First-principles data

amorphous phase of InGaZnO4 (3 K/ps quench), O atom (bonded to 3 In; 3.92 Å from the defect) at an O vacancy holding one H (charge -1; as H on metal; the missing O was bonded to 2 In and 1 Ga; nearest metals Ga at 1.7 Å, In at 1.8 Å, In at 2.2 Å, Ga at 3.3 Å and Zn at 3.5 Å) / LAK on r2SCAN geometries (remark: such values missed their lab check; a learned potential made the glass; it may ionize in a larger cell; metals trap two of the electrons, and in HSE06 such forms are almost never as stable as charge +1) / ¹⁷O C_Q: 3.76 MHz